First-principles data

formula & case & theory & distance r(H–Si) to the nearest Si (counting atoms neighbouring H or its initial position) [Å] & hydrogen–silicon separation (2nd closest Si atom neighbouring H or its initial position) [Å] & hydrogen–silicon separation (3rd closest Si atom neighbouring H or its initial position) [Å] & distance r(H–C) to the nearest C (counting atoms neighbouring H or its initial position) [Å] & 4th shortest H···Si contact distance among Si atoms adjacent to H or to its initial position [Å] \\
\hline
4H-silicon carbide & H_C defect, 4H, H_C(k), q = -1, H relaxed off-site & r²SCAN & 1.54 & 1.67 & 2.36 & 2.45 & 2.53 \\